Computed values

Calculations on Ag2MgSnS4 (I-42m) with DFT-HSE06 (remark: doubtful: it includes the strain energy of another functional's geometry) yield a ΔH_f of -0.63 eV per atom.

With GLLB-SC, we obtain for ordered In0.1Ga0.1Al0.8As0.4P0.6 (Pm) a hole effective mass (harmonic mean over directions) of 0.333 m_0.

Calculations on InSiO3 (P-31m) (-2% uniaxial strain along [1-100]) with G0W0+BSE yield a n(589 nm) with excitonic effects of 1.908.

With DFT-HSE06, we obtain for PbMgZn2Te4 (P3m1) a density of 5.320 g/cm^3, a mean nearest-neighbour distance of 2.766 Å, an a of 4.449 Å, a lattice parameter c of 15.89 Å and a Mg-site bond length averaged over the 4 nearest neighbours of 2.763 Å.

With PET-OMAD-S (machine-learned potential), we obtain for Au7Cu2In2 (Immm) (+3% biaxial strain in the (001) plane) a strain energy per atom of 11.14 meV per atom and an average of the two in-plane principal stresses (tension taken as positive) of 3.271 GPa.

Calculations on chalcopyrite LiInTe2 with DFT-r2SCAN yield a volume of 33.4 Å³/atom.

With DFT-r2SCAN, we obtain for BaAu2Al2 (P4/nmm) (at 2 GPa) a volume of 22.1 Å³/atom.

Calculations on a sheet of CuCl2 (+2.4% uniaxial strain in its plane, at right angles to a shortest lattice vector) with DFT-r2SCAN yield a strain energy per atom of 0.322 meV per atom and a uniaxial stress (tension positive) of 0.263 N/m.